| Compound | Symmetry | System | Theory | Remark | Result |
|---|---|---|---|---|---|
| Ru in place of Ni at the NiAl(110)/Ta(110) (bcc) coincidence interface | - | one solute atom per 0.70 nm², matched at 2:3 surface cells, rotated by 0°, Ta strained by 0.1% and 0.1% | RPBE | the same calculation in r2SCAN missed its lab check; an idealized interface, with no sites tried inside the Ta; the conductor would break within itself first | Rice-Wang embrittlement energy per solute atom, signed negative for embrittlers and positive for cohesion enhancers, solute ending up on the Ta fracture surface 0.98 eV |
| gas-phase abstraction pathway from SiCl(CH3)3 + Br to SiCl(CH2)(CH3)2 + HBr | - | - | transition-state theory with Eckart tunneling on ωB97M-V//ωB97X-D3(BJ) | a lower saddle may exist | log10 of the per-collision reaction probability at 100 °C in the high-pressure limit -10.6; log10 of the per-collision reaction probability at 200 °C in the high-pressure limit -8.8; log10 of the per-collision reaction probability at 300 °C in the high-pressure limit -7.6; log10 of the per-collision reaction probability at 400 °C in the high-pressure limit -6.7 |
| amorphous In-Ga-Zn oxide (In:Ga:Zn = 2:1:2) | - | Zn atom (neighbours O at 1.90, 1.92 and 1.94 Å; nearest metal Zn at 2.77 Å; 2.52 Å from the defect) at an O vacancy (charge +2; the missing O was bonded to 2 In and 1 Zn; nearest metals In at 2.2 Å, In at 2.3 Å, Zn at 2.5 Å, Zn at 2.9 Å and Ga at 3.5 Å) | r2SCAN meta-GGA | not checked against measurements; a learned potential made the glass; without the cell's charged background, about 0.2 eV higher per unit of positive charge; with the core hole its sign may differ | initial-state zinc 1s core-electron binding energy minus its mean value in the film without defects 1.18 eV; Zn 1s binding energy shift in the initial-state approximation, relative to the same atom without the defect 1.35 eV |
| tungsten mononitride (WN) | Pm-3m, cubic | carbon trapped by the nitrogen vacancy, C next to 4 W | r2SCAN meta-GGA | rough, from a coarse k-mesh | V_rel 1.6 Å³ |
| Si3H8* → SiH3SiHSiH3* + H* on Si-terminated C54-TiSi2(111) with preadsorbed CH3CH(CH3)O at 4.4 nm⁻² | - | 1.36 nm² cell | harmonic transition-state theory on optB88-vdW//rev-vdW-DF2 | the same calculation in rev-vdW-DF2 missed its lab check on clean surfaces' barriers; the surface itself rearranges; the layer rearranges into a lower form than its reference; an adsorbed state may be short-lived; it may split as it lands; the layer has a lower arrangement that the search missed; counts from the reactant's rearranged layer; the top may be too high, as its layer is in a higher form than the reactant's; the search may have missed a lower arrangement of the layer | log10 of the forward rate constant in s⁻¹ at 200 °C -13.5; log10 of the forward rate constant in s⁻¹ at 300 °C -9.6; log10 of the forward rate constant in s⁻¹ at 400 °C -6.7 |
| Ni4W | I4/m, tetragonal | - | r2SCAN with spin–orbit coupling + Boltzmann transport | the same calculation in r2SCAN missed its lab check | a-axis phonon-limited resistivity at 295 K 36.7 micro-ohm cm; ρ_ph along the c axis at 295 K 19.3 micro-ohm cm; phonon-limited electrical resistivity at 295 K, averaged over directions 28.2 micro-ohm cm |
| interstitial B at the Al3Sc(111)/N-terminated TiN(111) coincidence interface | - | one solute atom per 0.87 nm², matched at 1:4 surface cells, rotated by 0°, TiN strained by -3.4% and -3.4% | r2SCAN meta-GGA | not checked against measurements; an idealized interface, with no sites tried inside the TiN | segregation energy for the energetically preferred site, interstitial solute in bulk Al3Sc as reference (negative = stable segregation) -0.04 eV |
| a-Ga2O3 | - | Ga atom (bonded to 4 O at 1.81 to 1.95 Å), defect-free, quenched sample 5 | HSE06 on r2SCAN geometries | such values missed their lab check; a learned potential made the glass | quadrupole interaction constant C_Q of the ⁷¹Ga nucleus -24.5 MHz |
| (101)-oriented alpha-cristobalite SiO2 with 4.9 Q3 Si-OH surface sites per nm² | - | band of the Si-O stretch of OH bonded to Si (mixed with the bend of OH bonded to Si; motion of the slab's own bonds; 8 modes per cell) at the reacting site before the step O-H* + SiMe3Cl → O-SiMe2Cl* + CH4, 1.6 nm² cell | r2SCAN+rVV10 | such values missed their lab check in r2SCAN+rVV10 | harmonic vibrational frequency of the band's lowest mode 890 cm-1; ω_harm (highest mode of the band) 957 cm-1; harmonic wavenumber for polarization perpendicular to the surface 926 cm-1; harmonic vibrational wavenumber for polarisation in the surface plane 914 cm-1 |
| amorphous In-Zn oxide (In:Zn = 1:3) | - | Zn atom (bonded to 4 O; 2.87 Å from the defect) (the lower in shift of 2 such) at an O vacancy (charge +2; the missing O was bonded to 2 In and 2 Zn; nearest metals In at 2.4 Å, In at 2.5 Å, Zn at 2.5 Å, Zn at 2.9 Å and Zn at 2.9 Å) | r2SCAN meta-GGA | not checked against measurements; a learned potential made the glass; without the cell's charged background, about 0.2 eV higher per unit of positive charge; with the core hole its sign may differ | initial-state zinc 1s core-electron binding energy minus its mean value in the film without defects -0.07 eV; Zn 1s binding energy shift in the initial-state approximation, relative to the same atom without the defect 0.03 eV |
| bixbyite In2O3 | Ia-3 | Ga on In's site next to a vacancy of In, in its lowest form at each charge | HSE06 hybrid DFT | a charge isn't stable at this strain; not checked against measurements | formation enthalpy change ΔH_f of the defect (q = -1, E_F = E_VBM) at +1.5% hydrostatic volumetric strain 112 meV |
| carbon in-diffusion at the Al-terminated (001) surface of θ-CuAl2 | - | 1.4 C atoms/nm², from its most stable site up to 2.15 Å deep to that 2.15 to 5 Å deep | rev-vdW-DF2 | not checked against measurements | ZPE-uncorrected overall barrier 0.48 eV; ZPE(TS) − ZPE(IS) -0.03 eV; pre-exponential factor k_0 of the rate coefficient at 300 °C 8.3e+12 s⁻¹ |
| polar orthorhombic (Pca21) ZrO2 with N on 1.56% of the anion sites and Cl on 1.56% of the anion sites | - | stress-free, Zr32O62NCl cell, uniform polarization reversal with oxygen crossing the cation planes, through Pbcm | DFT-LDA | the same calculation in r2SCAN+rVV10 missed its lab check; real films switch at far lower fields | E_c,int from the path's maximum slope, forward direction 13.9 MV/cm; E_c,int from the path's maximum slope, backward direction 13.7 MV/cm |
| amorphous Ru30Ta45C25 (a-Ru30Ta45C25) | - | melt-quenched | GGA-PBEsol | a learned potential made the glass | gravimetric density 14.1 g/cm^3 |
| bare, unpassivated (-111) surface of the monoclinic polymorph of ZrO2 | - | F atom (bonded to Xe, and to Zr of the surface) of intact adsorbed XeF2, coverage 0.75 per nm² | r2SCAN on r2SCAN+rVV10 geometries | at best metastable, as a reacted form is lower; less sure, as electrons probably drifted into a level that the hole pulls down | atoms-in-molecules (AIM) charge on F with the core vacancy present and its charge counted -0.02 e; Bader electrons gained by the adsorbate upon core-hole creation (overestimates the charge transfer) 0.35 |
| F at the Σ11 STGB (boundary plane (113), tilt axis [1-10]) in fcc Al | - | 1.08 solute atoms per nm² | GGA-PBEsol | the same calculation in r2SCAN missed its lab check | segregation energy at the most stable site, relative to the most stable site in bulk Al (negative = bound) -0.43 eV |